Calculated properties

Zn3BeTe4 (I-42m), temperature: 300 by derived from AMSET without the carriers' screening of phonons (r²SCAN's bands fitted to HSE06's, with spin-orbit coupling), and from the phonons' Boltzmann equation (r²SCAN+rVV10) => peak p-type ZT at 900 K with the lattice thermal conductivity scaled from 300 K 0.335
tetragonal Al2TeS2 (#109) by derived from AMSET without the carriers' screening of phonons (r²SCAN's bands fitted to HSE06's, with spin-orbit coupling), and from the phonons' Boltzmann equation (r²SCAN+rVV10) => peak p-type ZT at 900 K with the lattice thermal conductivity scaled from 300 K 0.145